Calculated properties

With DFT-HSE06, we obtain for AuCr7Mn16O32 [#2] a D_calc of 5.26 g/cm³.
Calculations on ClO3SmTi [#12] with r2SCAN+rVV10 yield a D_calc of 5.08 g/cm³ and a decomposition energy ΔE_d (compound minus competing phases) of 5 meV/atom.
With DFT-r2SCAN, we obtain for KO8V3 [#11] a D_calc of 3.32 g/cm³, a decomposition energy ΔE_d (compound minus competing phases) of -7 meV/atom and an atomization energy per atom of 5.66 eV per atom.
Calculations on CuF4Rb [#140] with r2SCAN+U yield a D_calc of 3.65 g/cm³ and a decomposition energy ΔE_d (compound minus competing phases) of 63 meV/atom.
Calculations on Ba5InIr4O18 [#1] with DFT-r2SCAN yield a D_calc of 7.21 g/cm³, a decomposition energy ΔE_d (compound minus competing phases) of 79 meV/atom and an atomization energy per atom of 5.04 eV per atom.
With DFT-r2SCAN, we obtain for Ir8As23S [Pm] a D_calc of 8.87 g/cm³, a decomposition energy ΔE_d (compound minus competing phases) of 29 meV/atom and an atomization energy per atom of 4.41 eV per atom.
With DFT-r2SCAN, we obtain for As4Zr7 [#12] a D_calc of 7.08 g/cm³, a decomposition energy ΔE_d (compound minus competing phases) of -9 meV/atom, an atomization energy per atom of 5.79 eV per atom and an electronic density of states at the Fermi level N(E_F) of 0.61 per eV per atom.
With DFT-r2SCAN, we obtain for HfNi2Si3 [#139] a D_calc of 7.67 g/cm³, a decomposition energy ΔE_d (compound minus competing phases) of -4 meV/atom, an atomization energy per atom of 5.61 eV per atom and an electronic density of states at the Fermi level N(E_F) of 0.30 per eV per atom.
With DFT-r2SCAN, we obtain for AsBe2P3Si2 [#5] a D_calc of 2.92 g/cm³, a decomposition energy ΔE_d (compound minus competing phases) of 4 meV/atom and an atomization energy per atom of 4.15 eV per atom.
With DFT-r2SCAN, we obtain for NiO4S [#63] a D_calc of 4.03 g/cm³ and an atomization energy per atom of 4.57 eV per atom. When it is measured, the density is 4.01 g/cm³ (orthorhombic, 298 K).
Calculations on Nb6O21Sr7 [#148] with DFT-PBEsol yield a D_calc of 5.62 g/cm³, a decomposition energy ΔE_d (compound minus competing phases) of -2 meV/atom and an electronic density of states at the Fermi level N(E_F) of 0.11 per eV per atom.
With DFT-r2SCAN, we obtain for Ca16CoSi7O32 [P1] a D_calc of 3.38 g/cm³, a decomposition energy ΔE_d (compound minus competing phases) of 20 meV/atom and an atomization energy per atom of 6.07 eV per atom.
Calculations on ZrMoAl6 [P4/mmm] with DFT-r2SCAN yield a D_calc of 4.52 g/cm³, a decomposition energy ΔE_d (compound minus competing phases) of 27 meV/atom, an atomization energy per atom of 4.52 eV per atom and an electronic density of states at the Fermi level N(E_F) of 0.29 per eV per atom.
Calculations on Ga2Ni [#139] with DFT-r2SCAN yield a D_calc of 7.40 g/cm³, a decomposition energy ΔE_d (compound minus competing phases) of 30 meV/atom, an atomization energy per atom of 3.78 eV per atom and an electronic density of states at the Fermi level N(E_F) of 0.36 per eV per atom.
With r2SCAN+rVV10, we obtain for monoclinic NbTe2 [C2/m] a D_calc of 7.23 g/cm³, a decomposition energy ΔE_d (compound minus competing phases) of -52 meV/atom, an atomization energy per atom of 4.47 eV per atom and an electronic density of states at the Fermi level N(E_F) of 0.36 per eV per atom. When it is measured, the density is 7.6 g/cm³.
With r2SCAN+U, we obtain for Cs3Cu4MnO32S8 [#1] a D_calc of 3.47 g/cm³.
Calculations on 4Hb-S2Ta with r2SCAN+rVV10 yield a D_calc of 7.01 g/cm³, a decomposition energy ΔE_d (compound minus competing phases) of -8 meV/atom and an electronic density of states at the Fermi level N(E_F) of 0.41 per eV per atom. In the lab, S2Ta (hexagonal, P63/mmc) shows a density of 6.86 g/cm³.
Calculations on O13Te5Yb2 [#2] with DFT-r2SCAN yield a D_calc of 6.49 g/cm³, a decomposition energy ΔE_d (compound minus competing phases) of -8 meV/atom and an atomization energy per atom of 4.35 eV per atom.
With r2SCAN+D4, we obtain for SSe2Zr2 [#11] a D_calc of 5.39 g/cm³ and an electronic density of states at the Fermi level N(E_F) of 0.126 per eV per atom.
Calculations on Hf16Mo16C31 [R3m] (no spin) with DFT-r2SCAN yield a D_calc of 10.83 g/cm³, an atomization energy per atom of 7.29 eV per atom and an electronic density of states at the Fermi level N(E_F) of 0.251 per eV per atom.
With DFT-r2SCAN, we obtain for In2IrO6 [#150] a D_calc of 7.80 g/cm³, a decomposition energy ΔE_d (compound minus competing phases) of 28 meV/atom and an atomization energy per atom of 4.54 eV per atom.
Calculations on B6Co21Mo2 [#225] with DFT-r2SCAN yield a D_calc of 8.81 g/cm³, a decomposition energy ΔE_d (compound minus competing phases) of 31 meV/atom, an atomization energy per atom of 5.22 eV per atom and an electronic density of states at the Fermi level N(E_F) of 0.76 per eV per atom.
Calculations on Te3V [#63] with r2SCAN+rVV10 yield a D_calc of 7.14 g/cm³, a decomposition energy ΔE_d (compound minus competing phases) of 162 meV/atom, an atomization energy per atom of 3.36 eV per atom and an electronic density of states at the Fermi level N(E_F) of 0.38 per eV per atom.
With r2SCAN+rVV10, we obtain for NaPb2Se3 [#71] a D_calc of 6.98 g/cm³, a decomposition energy ΔE_d (compound minus competing phases) of 32 meV/atom, an atomization energy per atom of 3.32 eV per atom and an electronic density of states at the Fermi level N(E_F) of 0.55 per eV per atom.